## MgScZr2C (P4/mmm), In substituting for Mg, 1 in 8
LDA results
remark: doubtful: it includes the strain energy of another functional's geometry
substitution energy: -1.71 eV

## MgO, substitutional silver impurity at the magnesium site, 1 in 16
SevenNet-0+D3(BJ) (machine-learned potential) results
substitution energy: 6.23 eV

## Hg5ZnSeTe5 (P1), Bi substituting for Te (site 4 of 5), 1 in 15
PBEsol results
substitution energy: 1.24 eV

## V₃Cr₄ (R3̄, #148), substitutional tantalum impurity at the vanadium site, 1 in 12
r2SCAN+SOC results
remark: doubtful: it includes the strain energy of another functional's geometry
substitution energy: 0.47 eV

## SnSSe (P6₃mc, #186), substitutional gallium impurity at the tin site, 1 in 8
r2SCAN+D3(BJ) results
substitution energy: 0.74 eV

## SrCa₂LaIr (P2/m, #10), substitutional platinum impurity at the iridium site, 1 in 6
PBEsol results
substitution energy: -1.07 eV

## ScHf₄Zn₅ (P4/mmm, #123), substitutional titanium impurity at the scandium site, 1 in 4
PBEsol results
substitution energy: 0.46 eV

## chalcopyrite AgInSe2 (I-42d), Lu substituting for Ag, 1 in 8
r2SCAN results
substitution energy: -1.27 eV

## Ti₂C (I4₁/amd, #141), substitutional germanium impurity at the carbon site, 1 in 8
HSE06 results
substitution energy: 3.66 eV

## NdP (Fm3̄m, #225), substitutional scandium impurity at the neodymium site, 1 in 16
r2SCAN results
remark: doubtful: the run may have ended in a false, metastable or unconverged electronic or spin state
substitution energy: 1.97 eV

## Hf₆CN₅ (R3̄, #148), substitutional phosphorus impurity at the nitrogen site (site 1 of 3), 1 in 20
MACE-MPA-0 (machine-learned potential) results
substitution energy: 3.02 eV

## SbTeI (C2/m, #12), substitutional sulfur impurity at the tellurium site, 1 in 12
optPBE-vdW results
remark: doubtful: it includes the strain energy of another functional's geometry
substitution energy: -0.34 eV

## TaWV₂C₄ (P2/m, #10), substitutional molybdenum impurity at the tungsten site, 1 in 4
PBEsol results
substitution energy: -0.15 eV

## NbIr₃ (Pm3̄m, #221), substitutional lead impurity at the iridium site, 1 in 24
r2SCAN+SOC results
substitution energy: 3.16 eV

## Nb₂FeB₂ (P4/mbm, #127), substitutional nickel impurity at the iron site, 1 in 6
r2SCAN results
substitution energy: 0.05 eV

## hexagonal WC (P-6m2), La substituting for W, 1 in 18
r2SCAN+rVV10 results
remark: doubtful: it includes the strain energy of another functional's geometry
substitution energy: 6.97 eV